Computed values

crystal & space group & case & method & remark & result \\
\hline
ordered Sn0.75Ge0.25O2 & Immm & - & r2SCAN with spin–orbit coupling & - & 900 K thermoelectric power (TEP) without doping -805 uV/K \\
ordered Ga0.75Al0.25N & P-43m & - & r²SCAN & - & rate of change of band-gap energy with temperature at 300 K -0.40 meV/K; zero-point renormalization of the band gap -287 meV; band-gap renormalisation ΔEg at T = 300 K -347 meV; temperature-induced bandgap shift from 0 K to 300 K -60 meV; ⟨ε∞⟩ 5.10 \\
niobium selenide Nb2Se9 & P-1 & - & r2SCAN with spin–orbit coupling & The undoped crystal's own electrons and holes change the coefficient by 10 μV/K or more up to 10¹⁸ per cm³ at 600 K and up to 10¹⁹ at 900 K, and the second set's often at heavier doping and lower temperature too. Those values, of which some even have their sign reversed, hang on the gap, and on giving electrons and holes the same relaxation time. r2SCAN usually makes a gap too narrow. HSE06 gives these bands a gap of 1.48 eV & intrinsic S at T = 600 K (DOS scattering model) -673 uV/K; intrinsic S at T = 900 K (DOS scattering model) -478 uV/K \\
AgGaGeSe4 & I-4 & at 300 K & r2SCAN+rVV10 & - & lattice thermal conductivity along the a axis 2.0 W m⁻¹ K⁻¹; κph ∥ b 2.0 W m⁻¹ K⁻¹; LTC along the c-axis 2.2 W m⁻¹ K⁻¹ \\